Calculated properties

## AgHg2NpO6 [P-1]
r2SCAN+rVV10 shifted to the HSE06 gap results
refractive index at 589 nm (at 52° from a): 2.34
refractive index at 589 nm (at 45° from b): 2.45
refractive index at 589 nm (at 38° from c): 2.80

## SrAgSb [P63/mmc]
r2SCAN+rVV10 results
field gradient Vzz (Sr): 0.21 ×10²¹ V/m²
field gradient's asymmetry (Sr): 0.00
quadrupole coupling size (Sr): 1.55 MHz
highest NQR line (Sr): 0.259 MHz
field gradient Vzz (Ag): 16.1 ×10²¹ V/m²
field gradient's asymmetry (Ag): 0.00

## BaAs [P-6m2]
r2SCAN+rVV10 results
hole mass (in the ab plane): 1.4 m_e
hole mass (along c): 0.67 m_e

## orthorhombic La2Mg4IrAg [#38]
DFT-r2SCAN results
mean Bader basin volume (La): 26.8 Å³
mean Bader basin volume (Mg): 12.9 Å³
mean Bader basin volume (Ir): 46.3 Å³
mean Bader basin volume (Ag): 40.8 Å³

## ScZrPd14 [P4/mmm]
DFT-r2SCAN results
energy of formation: -0.45 eV per atom

## tetragonal VNi9Al2 [#123]
DFT-r2SCAN results
net moment: 0.07 μB per atom

## Pt3Se4 [Fd-3m]
DFT-r2SCAN results
permittivity at 633 nm (ε1): 0.71
permittivity at 633 nm (ε2): 22

## orthorhombic BaDy2Se4 [#62]
r2SCAN+rVV10 results
field gradient Vzz (Ba): 2.71 ×10²¹ V/m²
field gradient's asymmetry (Ba): 0.56
quadrupole coupling size (Ba): 15.5 MHz
highest NQR line (Ba): 8.14 MHz